formula & symmetry & system & functional & result \\
\hline
Ga2AuCuS4 & I-4, tetragonal & - & r²SCAN & calculated E_g 0.81 eV \\
B2NP & R3m, rhombohedral & under biaxial strain of +0.75% in the (0001) plane & HSE & calculated minimum vertical band gap 2.295 eV; E_strained − E_unstrained 1.682 meV per atom; average in-plane stress (σ_xx + σ_yy)/2 (tensile > 0) 4.092 GPa \\
Ga8TeSe7 & P3m1, trigonal & uniaxial strain ∥ [11-20]: -1.5% & PET-MAD-S 1.6+D3(BJ) (machine-learned potential) & E_strained − E_unstrained 1.562 meV per atom; longitudinal stress in uniaxial tension (+) or compression (−) -1.366 GPa \\
Zn2CdS3 & I-4m2, tetragonal & under biaxial strain of +1.5% in the (001) plane & Stillinger-Weber (force field) & cell volume per atom 21.6 Å³/atom \\